Computed values

Compound  Space group  Method  Remark  Alloy formation enthalpy from the P63/mmc parent compounds SiO2 and GeO2 [meV per atom]
ordered Si0.5Ge0.5O2  P63mc  PBEsol  doubtful: the cell and its end members may not have kept one structure  4.627
ordered Si0.25Ge0.75O2  P3m1  SCAN  doubtful: it includes the strain energy of another functional's geometry  13.56